Relaxed structures from a DFT study of Rh(hfac)(CO)2 adsorbed on Rh(100)

They can include metastable forms and reference structures, such as a clean host or a free molecule. Learned potentials proposed many of the starting structures, and made any amorphous part.

A slab (C7F6HO4Rh126), relaxed in rev-vdW-DF2 with the first 75 atoms held:
144
Lattice="13.4753 0 0 0 13.4753 0 0 0 25" pbc="T T F"
Rh 0 0 6
Rh 2.695 0 6
Rh 5.39 0 6
Rh 8.085 0 6
Rh 10.78 0 6
Rh 0 2.695 6
Rh 2.695 2.695 6
Rh 5.39 2.695 6
Rh 8.085 2.695 6
Rh 10.78 2.695 6
Rh 0 5.39 6
Rh 2.695 5.39 6
Rh 5.39 5.39 6
Rh 8.085 5.39 6
Rh 10.78 5.39 6
Rh 0 8.085 6
Rh 2.695 8.085 6
Rh 5.39 8.085 6
Rh 8.085 8.085 6
Rh 10.78 8.085 6
Rh 0 10.78 6
Rh 2.695 10.78 6
Rh 5.39 10.78 6
Rh 8.085 10.78 6
Rh 10.78 10.78 6
Rh 1.348 1.348 7.906
Rh 4.043 1.348 7.906
Rh 6.738 1.348 7.906
Rh 9.433 1.348 7.906
Rh 12.128 1.348 7.906
Rh 1.348 4.043 7.906
Rh 4.043 4.043 7.906
Rh 6.738 4.043 7.906
Rh 9.433 4.043 7.906
Rh 12.128 4.043 7.906
Rh 1.348 6.738 7.906
Rh 4.043 6.738 7.906
Rh 6.738 6.738 7.906
Rh 9.433 6.738 7.906
Rh 12.128 6.738 7.906
Rh 1.348 9.433 7.906
Rh 4.043 9.433 7.906
Rh 6.738 9.433 7.906
Rh 9.433 9.433 7.906
Rh 12.128 9.433 7.906
Rh 1.348 12.128 7.906
Rh 4.043 12.128 7.906
Rh 6.738 12.128 7.906
Rh 9.433 12.128 7.906
Rh 12.128 12.128 7.906
Rh 0 0 9.811
Rh 2.695 0 9.811
Rh 5.39 0 9.811
Rh 8.085 0 9.811
Rh 10.78 0 9.811
Rh 0 2.695 9.811
Rh 2.695 2.695 9.811
Rh 5.39 2.695 9.811
Rh 8.085 2.695 9.811
Rh 10.78 2.695 9.811
Rh 0 5.39 9.811
Rh 2.695 5.39 9.811
Rh 5.39 5.39 9.811
Rh 8.085 5.39 9.811
Rh 10.78 5.39 9.811
Rh 0 8.085 9.811
Rh 2.695 8.085 9.811
Rh 5.39 8.085 9.811
Rh 8.085 8.085 9.811
Rh 10.78 8.085 9.811
Rh 0 10.78 9.811
Rh 2.695 10.78 9.811
Rh 5.39 10.78 9.811
Rh 8.085 10.78 9.811
Rh 10.78 10.78 9.811
Rh 1.334 1.334 11.745
Rh 4.038 1.349 11.725
Rh 6.743 1.35 11.725
Rh 9.445 1.335 11.745
Rh 12.128 1.337 11.745
Rh 1.346 4.042 11.726
Rh 4.042 4.042 11.726
Rh 6.738 4.042 11.726
Rh 9.434 4.042 11.726
Rh 12.128 4.035 11.724
Rh 4.039 6.733 11.726
Rh 6.741 6.733 11.726
Rh 12.128 6.733 11.736
Rh 1.352 9.437 11.724
Rh 4.047 9.426 11.714
Rh 6.734 9.425 11.714
Rh 9.429 9.437 11.725
Rh 1.348 12.129 11.73
Rh 4.047 12.132 11.715
Rh 6.733 12.132 11.715
Rh 9.432 12.13 11.729
Rh 12.128 12.142 11.719
Rh 1.328 6.756 11.756
Rh 9.452 6.756 11.755
Rh 12.128 9.437 11.765
Rh 2.74 10.771 13.531
Rh 5.39 10.782 13.548
Rh 8.04 10.772 13.531
Rh 2.72 0.004 13.552
Rh 5.391 0 13.551
Rh 8.061 0.004 13.552
Rh 0 2.701 13.557
Rh 2.693 2.698 13.554
Rh 5.39 2.691 13.553
Rh 8.088 2.698 13.554
Rh 10.78 2.701 13.557
Rh -0.001 5.362 13.557
Rh 2.697 5.384 13.553
Rh 5.39 5.391 13.554
Rh 8.083 5.384 13.553
Rh 10.781 5.362 13.557
Rh 2.723 8.081 13.552
Rh 5.39 8.086 13.553
Rh 8.057 8.081 13.552
Rh 0.069 10.794 13.564
Rh 10.711 10.794 13.564
Rh 0.034 -0.001 13.696
Rh 10.747 -0.001 13.692
Rh 0.055 8.034 13.708
Rh 10.725 8.034 13.708
Rh 12.128 9.583 15.506
C 10.672 8.179 15.649
O 0.107 11.265 15.579
O 10.676 11.269 15.577
C 10.831 12.619 15.647
C 12.131 13.278 15.635
C 0.098 8.169 15.651
C 13.428 12.616 15.651
H 12.131 0.798 16.084
F 2.241 12.834 16.346
F 8.544 12.837 16.348
O 0.617 7.793 16.639
O 10.143 7.815 16.637
C 0.968 13.2 16.642
C 9.818 13.205 16.639
F 0.928 1.077 16.689
F 9.857 1.081 16.684
F 0.706 12.742 17.89
F 10.085 12.75 17.887

A slab (C7F6HO4Rh126), relaxed in rev-vdW-DF2 with the first 75 atoms held:
144
Lattice="13.4753 0 0 0 13.4753 0 0 0 25" pbc="T T F"
Rh 0 0 6
Rh 2.695 0 6
Rh 5.39 0 6
Rh 8.085 0 6
Rh 10.78 0 6
Rh 0 2.695 6
Rh 2.695 2.695 6
Rh 5.39 2.695 6
Rh 8.085 2.695 6
Rh 10.78 2.695 6
Rh 0 5.39 6
Rh 2.695 5.39 6
Rh 5.39 5.39 6
Rh 8.085 5.39 6
Rh 10.78 5.39 6
Rh 0 8.085 6
Rh 2.695 8.085 6
Rh 5.39 8.085 6
Rh 8.085 8.085 6
Rh 10.78 8.085 6
Rh 0 10.78 6
Rh 2.695 10.78 6
Rh 5.39 10.78 6
Rh 8.085 10.78 6
Rh 10.78 10.78 6
Rh 1.348 1.348 7.906
Rh 4.043 1.348 7.906
Rh 6.738 1.348 7.906
Rh 9.433 1.348 7.906
Rh 12.128 1.348 7.906
Rh 1.348 4.043 7.906
Rh 4.043 4.043 7.906
Rh 6.738 4.043 7.906
Rh 9.433 4.043 7.906
Rh 12.128 4.043 7.906
Rh 1.348 6.738 7.906
Rh 4.043 6.738 7.906
Rh 6.738 6.738 7.906
Rh 9.433 6.738 7.906
Rh 12.128 6.738 7.906
Rh 1.348 9.433 7.906
Rh 4.043 9.433 7.906
Rh 6.738 9.433 7.906
Rh 9.433 9.433 7.906
Rh 12.128 9.433 7.906
Rh 1.348 12.128 7.906
Rh 4.043 12.128 7.906
Rh 6.738 12.128 7.906
Rh 9.433 12.128 7.906
Rh 12.128 12.128 7.906
Rh 0 0 9.811
Rh 2.695 0 9.811
Rh 5.39 0 9.811
Rh 8.085 0 9.811
Rh 10.78 0 9.811
Rh 0 2.695 9.811
Rh 2.695 2.695 9.811
Rh 5.39 2.695 9.811
Rh 8.085 2.695 9.811
Rh 10.78 2.695 9.811
Rh 0 5.39 9.811
Rh 2.695 5.39 9.811
Rh 5.39 5.39 9.811
Rh 8.085 5.39 9.811
Rh 10.78 5.39 9.811
Rh 0 8.085 9.811
Rh 2.695 8.085 9.811
Rh 5.39 8.085 9.811
Rh 8.085 8.085 9.811
Rh 10.78 8.085 9.811
Rh 0 10.78 9.811
Rh 2.695 10.78 9.811
Rh 5.39 10.78 9.811
Rh 8.085 10.78 9.811
Rh 10.78 10.78 9.811
Rh 1.348 1.347 11.726
Rh 4.044 1.347 11.726
Rh 6.738 1.34 11.724
Rh 9.431 1.347 11.726
Rh 12.127 1.347 11.726
Rh 1.351 4.038 11.726
Rh 6.738 4.038 11.736
Rh 12.125 4.038 11.726
Rh 1.344 6.731 11.714
Rh 4.038 6.742 11.724
Rh 9.437 6.742 11.724
Rh 12.132 6.731 11.714
Rh 1.343 9.437 11.715
Rh 4.041 9.434 11.729
Rh 6.737 9.447 11.718
Rh 9.434 9.435 11.729
Rh 12.132 9.437 11.715
Rh 1.352 12.13 11.725
Rh 4.055 12.115 11.745
Rh 6.737 12.117 11.745
Rh 9.419 12.115 11.745
Rh 12.122 12.13 11.726
Rh 4.062 4.061 11.756
Rh 9.413 4.061 11.756
Rh 6.738 6.742 11.764
Rh 0 8.087 13.548
Rh 2.65 8.077 13.531
Rh 10.825 8.076 13.531
Rh 2.697 0.003 13.554
Rh 5.39 0.006 13.557
Rh 8.085 0.006 13.557
Rh 10.778 0.003 13.554
Rh 0 2.696 13.555
Rh 2.693 2.689 13.553
Rh 5.391 2.667 13.557
Rh 8.084 2.667 13.557
Rh 10.782 2.689 13.553
Rh 0 5.391 13.553
Rh 2.667 5.386 13.552
Rh 10.808 5.386 13.552
Rh 5.321 8.099 13.563
Rh 8.154 8.099 13.563
Rh -0.001 10.78 13.552
Rh 2.67 10.785 13.553
Rh 10.804 10.785 13.553
Rh 0 13.472 13.553
Rh 5.335 5.339 13.709
Rh 8.14 5.34 13.709
Rh 5.356 10.778 13.694
Rh 8.117 10.779 13.694
Rh 6.737 6.887 15.505
O 5.283 8.569 15.576
O 8.187 8.571 15.578
C 5.436 9.92 15.649
C 8.031 9.921 15.649
C 6.734 10.581 15.637
C 5.293 5.471 15.652
C 8.184 5.474 15.652
H 6.733 11.576 16.085
F 3.148 10.125 16.347
F 10.32 10.134 16.342
O 4.777 5.093 16.64
O 8.701 5.099 16.641
C 4.419 10.501 16.64
C 9.048 10.504 16.639
F 4.451 11.853 16.684
F 9.012 11.857 16.685
F 4.686 10.047 17.889
F 8.787 10.048 17.888

A slab (C7F6HO4Rh126), relaxed in rev-vdW-DF2 with the first 75 atoms held:
144
Lattice="13.4753 0 0 0 13.4753 0 0 0 25" pbc="T T F"
Rh 0 0 6
Rh 2.695 0 6
Rh 5.39 0 6
Rh 8.085 0 6
Rh 10.78 0 6
Rh 0 2.695 6
Rh 2.695 2.695 6
Rh 5.39 2.695 6
Rh 8.085 2.695 6
Rh 10.78 2.695 6
Rh 0 5.39 6
Rh 2.695 5.39 6
Rh 5.39 5.39 6
Rh 8.085 5.39 6
Rh 10.78 5.39 6
Rh 0 8.085 6
Rh 2.695 8.085 6
Rh 5.39 8.085 6
Rh 8.085 8.085 6
Rh 10.78 8.085 6
Rh 0 10.78 6
Rh 2.695 10.78 6
Rh 5.39 10.78 6
Rh 8.085 10.78 6
Rh 10.78 10.78 6
Rh 1.348 1.348 7.906
Rh 4.043 1.348 7.906
Rh 6.738 1.348 7.906
Rh 9.433 1.348 7.906
Rh 12.128 1.348 7.906
Rh 1.348 4.043 7.906
Rh 4.043 4.043 7.906
Rh 6.738 4.043 7.906
Rh 9.433 4.043 7.906
Rh 12.128 4.043 7.906
Rh 1.348 6.738 7.906
Rh 4.043 6.738 7.906
Rh 6.738 6.738 7.906
Rh 9.433 6.738 7.906
Rh 12.128 6.738 7.906
Rh 1.348 9.433 7.906
Rh 4.043 9.433 7.906
Rh 6.738 9.433 7.906
Rh 9.433 9.433 7.906
Rh 12.128 9.433 7.906
Rh 1.348 12.128 7.906
Rh 4.043 12.128 7.906
Rh 6.738 12.128 7.906
Rh 9.433 12.128 7.906
Rh 12.128 12.128 7.906
Rh 0 0 9.811
Rh 2.695 0 9.811
Rh 5.39 0 9.811
Rh 8.085 0 9.811
Rh 10.78 0 9.811
Rh 0 2.695 9.811
Rh 2.695 2.695 9.811
Rh 5.39 2.695 9.811
Rh 8.085 2.695 9.811
Rh 10.78 2.695 9.811
Rh 0 5.39 9.811
Rh 2.695 5.39 9.811
Rh 5.39 5.39 9.811
Rh 8.085 5.39 9.811
Rh 10.78 5.39 9.811
Rh 0 8.085 9.811
Rh 2.695 8.085 9.811
Rh 5.39 8.085 9.811
Rh 8.085 8.085 9.811
Rh 10.78 8.085 9.811
Rh 0 10.78 9.811
Rh 2.695 10.78 9.811
Rh 5.39 10.78 9.811
Rh 8.085 10.78 9.811
Rh 10.78 10.78 9.811
Rh 1.347 1.347 11.727
Rh 4.042 1.348 11.726
Rh 6.738 1.347 11.726
Rh 9.431 1.343 11.723
Rh 12.128 1.348 11.725
Rh 1.345 4.038 11.725
Rh 4.044 4.04 11.729
Rh 9.441 4.044 11.732
Rh 6.751 4.055 11.747
Rh 12.117 4.053 11.739
Rh 1.349 6.733 11.715
Rh 4.04 6.731 11.719
Rh 6.744 6.75 11.738
Rh 12.119 6.735 11.729
Rh 1.352 9.435 11.718
Rh 4.038 9.435 11.718
Rh 6.731 9.443 11.721
Rh 9.424 9.44 11.731
Rh 12.133 9.439 11.722
Rh 1.342 12.13 11.727
Rh 4.046 12.13 11.725
Rh 6.751 12.117 11.744
Rh 9.435 12.121 11.745
Rh 12.114 12.118 11.746
Rh 9.427 6.751 11.77
Rh 0.038 8.072 13.533
Rh 2.694 8.086 13.55
Rh 5.357 8.081 13.533
Rh 5.392 0.004 13.553
Rh 8.085 0.007 13.555
Rh 10.781 0.017 13.555
Rh 13.474 0.004 13.554
Rh 0 2.692 13.557
Rh 2.694 2.696 13.555
Rh 5.388 2.689 13.554
Rh 8.089 2.669 13.554
Rh 10.786 2.685 13.558
Rh 0.009 5.38 13.555
Rh 2.684 5.392 13.553
Rh 5.363 5.387 13.552
Rh 10.803 5.367 13.605
Rh 8.027 8.088 13.62
Rh 10.854 8.087 13.566
Rh 0.022 10.784 13.552
Rh 2.694 10.78 13.552
Rh 5.364 10.787 13.551
Rh 2.695 13.472 13.554
Rh 8.039 5.33 13.684
Rh 8.045 10.778 13.682
Rh 10.809 10.782 13.681
Rh 9.452 6.779 15.525
C 7.923 5.457 15.633
O 7.96 8.618 15.601
O 10.836 8.581 15.552
C 10.696 9.93 15.632
C 8.104 9.961 15.648
C 9.408 10.613 15.613
H 9.426 11.613 16.052
F 12.982 10.106 16.344
F 5.818 10.208 16.338
O 7.288 5.061 16.543
C 11.714 10.495 16.632
C 7.094 10.572 16.63
C 10.468 5.747 16.692
F 11.699 11.848 16.682
F 7.141 11.925 16.654
O 11.109 5.05 17.348
F 11.435 10.039 17.878
F 7.352 10.134 17.885

A slab (C7F6HO4Rh126), relaxed in rev-vdW-DF2 with the first 75 atoms held:
144
Lattice="13.4753 0 0 0 13.4753 0 0 0 25" pbc="T T F"
Rh 0 0 6
Rh 2.695 0 6
Rh 5.39 0 6
Rh 8.085 0 6
Rh 10.78 0 6
Rh 0 2.695 6
Rh 2.695 2.695 6
Rh 5.39 2.695 6
Rh 8.085 2.695 6
Rh 10.78 2.695 6
Rh 0 5.39 6
Rh 2.695 5.39 6
Rh 5.39 5.39 6
Rh 8.085 5.39 6
Rh 10.78 5.39 6
Rh 0 8.085 6
Rh 2.695 8.085 6
Rh 5.39 8.085 6
Rh 8.085 8.085 6
Rh 10.78 8.085 6
Rh 0 10.78 6
Rh 2.695 10.78 6
Rh 5.39 10.78 6
Rh 8.085 10.78 6
Rh 10.78 10.78 6
Rh 1.348 1.348 7.906
Rh 4.043 1.348 7.906
Rh 6.738 1.348 7.906
Rh 9.433 1.348 7.906
Rh 12.128 1.348 7.906
Rh 1.348 4.043 7.906
Rh 4.043 4.043 7.906
Rh 6.738 4.043 7.906
Rh 9.433 4.043 7.906
Rh 12.128 4.043 7.906
Rh 1.348 6.738 7.906
Rh 4.043 6.738 7.906
Rh 6.738 6.738 7.906
Rh 9.433 6.738 7.906
Rh 12.128 6.738 7.906
Rh 1.348 9.433 7.906
Rh 4.043 9.433 7.906
Rh 6.738 9.433 7.906
Rh 9.433 9.433 7.906
Rh 12.128 9.433 7.906
Rh 1.348 12.128 7.906
Rh 4.043 12.128 7.906
Rh 6.738 12.128 7.906
Rh 9.433 12.128 7.906
Rh 12.128 12.128 7.906
Rh 0 0 9.811
Rh 2.695 0 9.811
Rh 5.39 0 9.811
Rh 8.085 0 9.811
Rh 10.78 0 9.811
Rh 0 2.695 9.811
Rh 2.695 2.695 9.811
Rh 5.39 2.695 9.811
Rh 8.085 2.695 9.811
Rh 10.78 2.695 9.811
Rh 0 5.39 9.811
Rh 2.695 5.39 9.811
Rh 5.39 5.39 9.811
Rh 8.085 5.39 9.811
Rh 10.78 5.39 9.811
Rh 0 8.085 9.811
Rh 2.695 8.085 9.811
Rh 5.39 8.085 9.811
Rh 8.085 8.085 9.811
Rh 10.78 8.085 9.811
Rh 0 10.78 9.811
Rh 2.695 10.78 9.811
Rh 5.39 10.78 9.811
Rh 8.085 10.78 9.811
Rh 10.78 10.78 9.811
Rh 4.054 1.344 11.746
Rh 9.43 1.34 11.729
Rh 12.13 1.349 11.713
Rh 1.352 1.353 11.732
Rh 6.741 1.351 11.734
Rh 1.361 4.032 11.739
Rh 4.042 4.039 11.732
Rh 6.728 4.028 11.739
Rh 9.432 4.042 11.72
Rh 12.132 4.044 11.721
Rh 1.346 6.734 11.722
Rh 4.044 6.734 11.717
Rh 6.738 6.723 11.718
Rh 9.433 6.741 11.724
Rh 12.127 6.737 11.725
Rh 1.346 9.432 11.721
Rh 4.043 9.437 11.727
Rh 6.742 9.422 11.733
Rh 12.121 9.429 11.724
Rh 1.362 12.133 11.738
Rh 6.719 12.13 11.75
Rh 9.439 12.121 11.723
Rh 12.134 12.122 11.714
Rh 9.416 9.448 11.752
Rh 4.031 12.145 11.754
Rh 10.831 0.001 13.538
Rh 8.112 2.711 13.549
Rh 10.785 2.703 13.549
Rh 13.448 2.701 13.548
Rh 2.696 5.409 13.546
Rh 5.392 5.393 13.549
Rh 5.372 8.038 13.547
Rh 13.46 13.458 13.536
Rh 5.372 0.006 13.597
Rh 8.205 0.053 13.64
Rh -0.001 5.394 13.551
Rh 8.086 5.383 13.553
Rh 10.778 5.387 13.552
Rh 8.097 8.043 13.553
Rh 0 8.085 13.55
Rh 2.688 8.082 13.552
Rh 10.785 8.083 13.555
Rh 5.37 10.692 13.635
Rh 0 10.769 13.555
Rh 2.685 10.752 13.557
Rh 10.793 10.774 13.553
Rh 2.647 13.452 13.623
Rh 2.654 2.715 13.659
Rh 5.421 2.709 13.679
Rh 8.071 10.727 13.682
C 6.696 10.301 15.218
Rh 6.7 12.308 15.44
O 2.578 0.576 15.547
C 8.574 13.065 15.514
O 5.307 0.584 15.603
C 2.683 1.897 15.626
C 5.271 1.934 15.646
C 3.968 2.606 15.571
H 3.953 3.61 15.998
O 6.714 9.472 16.087
F 0.387 2.112 16.3
F 7.529 2.184 16.441
O 9.324 13.089 16.422
C 1.656 2.495 16.604
F 1.679 3.85 16.63
C 6.24 2.533 16.675
F 6.182 3.884 16.709
F 1.911 2.061 17.858
F 5.927 2.079 17.913
